{"formula": "In2PSb", "sg": "P3m1", "case": "point defect Ge_P, 1 in 9", "xc": "r²SCAN", "substitution energy [eV]": 0.81}
{"formula": "LiAlMo2O8", "sg": "P-1", "case": "V substituting for Mo (site 1 of 2), 1 in 8", "xc": "HSE06", "substitution energy [eV]": 0.89}
{"formula": "Ta3Mn", "sg": "P4/mmm", "case": "point defect Hf_Ta (13-fold site), 1 in 24", "xc": "r²SCAN+SOC", "remark": "doubtful: it includes the strain energy of another functional's geometry", "substitution energy [eV]": 0.31}
{"formula": "LiNbO3-type ZnTiO3", "sg": "R3c", "case": "Ir substituting for Ti, 1 in 8", "xc": "r²SCAN+rVV10", "substitution energy [eV]": 8.24}
{"formula": "GaI2", "sg": "C2/m", "case": "point defect Si_Ga, 1 in 8", "xc": "optB88-vdW", "remark": "doubtful: it includes the strain energy of another functional's geometry", "substitution energy [eV]": 1.34}
{"formula": "InAl4P2As3", "sg": "I-4m2", "case": "point defect Ti_In, 1 in 5", "xc": "r²SCAN+rVV10", "substitution energy [eV]": -0.15}
{"formula": "ScAg2In4", "sg": "P4/mmm", "case": "Cd substituting for In, 1 in 16", "xc": "r²SCAN", "substitution energy [eV]": 0.11}
{"formula": "WAlO4", "sg": "C2/m", "case": "point defect Sc_W, 1 in 6", "xc": "LDA", "remark": "doubtful: it includes the strain energy of another functional's geometry", "substitution energy [eV]": -2.27}